First-principles data

At the DFT (r2SCAN) level, TaMnNi2Pt4 (I4/mmm) shows a volume per atom of 14 Å³ per atom.

At the DFT (r2SCAN) level, Tm8Ni3Pt21 (Fm-3m) shows a volume per atom of 16 Å³ per atom.

According to DFT (r2SCAN), Rb3La2V3O12 (C2/c) has a volume per atom of 17 Å³ per atom.

At the DFT (r2SCAN) level, Sr7CuIr16O48 (P31m) shows a volume per atom of 14 Å³ per atom.

At the r2SCAN+rVV10 level, NaSr2Nb4Zn12 (R3m) shows a volume per atom of 19 Å³ per atom.

According to r2SCAN+rVV10, Sb7Te (R3m) has a volume per atom of 30 Å³ per atom.

According to r2SCAN+rVV10, ordered SnTe0.5Se0.5 (P21/c) has a volume per atom of 30 Å³ per atom.

At the r2SCAN+rVV10 level, ZrS2 (Pnma) shows a volume per atom of 23 Å³ per atom.

At the HSEsol level, CaAg7BeIn23As16Se16 (P1) shows a volume per atom of 27 Å³ per atom.

At the r2SCAN+D4 level, Ge16HF31 (P1) shows a volume per atom of 16 Å³ per atom.

According to DFT (r2SCAN), Mg3ZnO4 (Pmn21) has a volume per atom of 12 Å³ per atom.

At the DFT (r2SCAN) level, Ti2Zn5Al (I4/mmm) shows a volume per atom of 15 Å³ per atom.

At the DFT (r2SCAN) level, Zr3Pt2N2 (R-3m) shows a volume per atom of 15 Å³ per atom.

According to DFT (r2SCAN), CsIr4Ge3 (P4/mmm) has a volume per atom of 21 Å³ per atom.

At the DFT (r2SCAN) level, CoNi9 (Cmcm) shows a volume per atom of 11 Å³ per atom.

At the hybrid DFT (HSE06) level, ZnBeS2 (P41212) shows a volume per atom of 18 Å³ per atom.

According to r2SCAN+U, MnAs2O6 (P63/mcm) has a volume per atom of 11 Å³ per atom.

According to DFT (r2SCAN), YPd3Pt2 (P6/mmm) has a volume per atom of 18 Å³ per atom.

According to DFT (r2SCAN), Tl3In2AlCl18 (P21212) has a volume per atom of 29 Å³ per atom.

According to DFT (r2SCAN), Mo3Ni20B6 (C2/m) has a volume per atom of 10 Å³ per atom.

At the r2SCAN+rVV10 level, ZnBe3Te4 (I-42m) shows a volume per atom of 24 Å³ per atom.

At the DFT (r2SCAN) level, La2IrAg (P21/m) shows a volume per atom of 27 Å³ per atom.

At the r2SCANh level, Ag15CuGa8B8O32 (I-4) shows a volume per atom of 11 Å³ per atom.

According to DFT (r2SCAN), Y2O2(CN2) (P-3m1) has a volume per atom of 14 Å³ per atom.